Calculated properties

r²SCAN gives AgCo₃CrS₅ (R3m) a formation energy of -0.6 eV/atom.